compound	space group	case	observed	method	work function [eV]
WTiC2	P31m	(10-10) surface, 5.9 Å film	-	r²SCAN+SOC	5.11
Sc4TiSb5	-	(001) thin film, parent-cubic {100} orientation, thickness of about 14 Å, with replacement of the outermost scandium by lanthanum	-	WC	4.35
orthorhombic Sc2ZrCoCu2Al3	Amm2, orthorhombic	(010) surface plane, 17.0 Å thick layer	-	HSE06	3.32
hexagonal ScIrSn	P-62m, hexagonal	(10-10) surface plane, 13.0 Å thick layer	-	BEEF-vdW	4.24
rhombohedral PdGaO2	R-3m, rhombohedral	(11-20) surface plane, 8.8 Å thick layer	-	HSE06	4.65
orthorhombic Zr5TiZn6	Cmmm, orthorhombic	(010) surface plane, 20.7 Å thick layer	-	r2SCAN	3.96
Y6BiSe5	C2/m	(010) surface, 12.3 Å film	-	BEEF-vdW	3.13
Pt5In	-	(010) thin film, parent-cubic {110} orientation, thickness of about 8 Å, with replacement of the outermost platinum by palladium	-	PBEsol	4.82
tetragonal Sc4SiPS2	I-4m2, tetragonal	(100) surface plane, 5.2 Å thick layer	-	r²SCAN+rVV10	3.58
orthorhombic Ti3TaW4	Cmm2, orthorhombic	(010) surface plane, 9.0 Å thick layer	-	PBEsol	4.81
tetragonal ScRhPtIn	I-4m2, tetragonal	(100) surface plane, 6.4 Å thick layer	-	HSE12s	3.92
tetragonal Sr4SnP	P4/mmm, tetragonal	(101) surface plane, 13.1 Å thick layer	-	MS-B86bl	1.81
Ag	-	(311) surface plane, 4.9 Å thick layer	Ag (Fm-3m): work function = 4.26 eV (flagged relatively uncertain, photoemission)	r²SCAN+SOC	4.16
hexagonal Ir3Rh	P63/mmc, hexagonal	(0001) surface plane, 4.4 Å thick layer	-	LDA	5.41
Ni2CuSb	Fm-3m	(110) surface, 4.2 Å film	-	HSE12s+SOC	4.54
V4C3	R-3m	(10-11) surface, 12.5 Å film	-	r2SCAN	4.77